First-principles data

- C$_{2}$CsKPd (P3m1): DFT (LDA) lowest optical phonon at the zone centre (negative if imaginary) 36.86 cm⁻¹, mean electronic relative permittivity 5.453, long-wavelength refractive index (mean over directions) 2.335
- 1T-HfSe$_{2}$ (P$\bar{3}$m1), uniaxially strained by +1.6% along [1$\bar{1}$00], zero transverse strain: r2SCAN+D3(BJ) lowest optical phonon at the zone centre (negative if imaginary) 102.1 cm⁻¹
- Cd4ZnSeTe4 (I-4m2), -2.25% biaxial strain in the (001) plane, other dimensions held: DFT (PBEsol) lowest optical phonon at the zone centre (negative if imaginary) 25.03 cm⁻¹
- V4MoAl (P4/mmm): DFT (PBEsol) lowest optical phonon at the zone centre (negative if imaginary) 103.2 cm⁻¹
- Cl$_{3}$Sn (C2/m), at 8 GPa: DFT (LDA) (remark: doubtful: the cells may differ in a second way, such as a distortion that only some of them made, so their differences needn't come from the stated change) lowest optical phonon at the zone centre (negative if imaginary) -49.69 cm⁻¹
- In$_{2}$IrZn (P6$_{3}$/mmc): DFT (PBEsol) lowest optical phonon at the zone centre (negative if imaginary) 57.28 cm⁻¹
- WPd3 (I4/mmm), +1% uniaxial strain along [110]: PET-OMAD-S (machine-learned potential) lowest optical phonon at the zone centre (negative if imaginary) 122.9 cm⁻¹
- ordered Ga$_{0.25}$Al$_{0.75}$As$_{0.75}$Sb$_{0.25}$ (Cm), -1.5% (100) biaxial strain, out-of-plane dimension fixed: DFT (PBEsol) lowest optical phonon at the zone centre (negative if imaginary) 50.20 cm⁻¹
- O$_{4}$Sn$_{3}$Zn (Amm2): rVV10 lowest optical phonon at the zone centre (negative if imaginary) 67.09 cm⁻¹
- Sr2CuS3 (Immm), on the lattice of Ba2CuS3: SevenNet-l3i5 (machine-learned potential) lowest optical phonon at the zone centre (negative if imaginary) 47.90 cm⁻¹
- Co$_{4}$MgSe$_{3}$Te$_{2}$ (P1): PET-OMat-S (machine-learned potential) lowest optical phonon at the zone centre (negative if imaginary) 51.46 cm⁻¹
- AuBa$_{2}$ (Fm$\bar{3}$m): SevenNet-0 (machine-learned potential) lowest optical phonon at the zone centre (negative if imaginary) 48.38 cm⁻¹
- As$_{2}$B$_{3}$Sb (Imm2): DFT (r2SCAN) lowest optical phonon at the zone centre (negative if imaginary) 148.1 cm⁻¹, mean lattice thermal conductivity at 300 K 285.8 W/(m K), mean lattice thermal conductivity at 300 K with a single isotope of each element 358.5 W/(m K)
- AuV (P4/nmm): DFT (PBEsol) lowest optical phonon at the zone centre (negative if imaginary) 100.1 cm⁻¹
- tetragonal MgCu2SiTe4 (I-42m): DFT (r2SCAN) lowest optical phonon at the zone centre (negative if imaginary) 51.77 cm⁻¹, mean lattice thermal conductivity at 300 K 6.330 W/(m K), lattice thermal conductivity across the c axis at 300 K 6.691 W/(m K), lattice thermal conductivity along the c axis at 300 K 5.609 W/(m K), mean lattice thermal conductivity at 300 K with a single isotope of each element 6.471 W/(m K)
- Rb$_{2}$SbTe$_{4}$Y (P2/m): DFT (PBEsol) lowest optical phonon at the zone centre (negative if imaginary) 37.63 cm⁻¹, mean electronic relative permittivity 9.239, long-wavelength refractive index (mean over directions) 3.040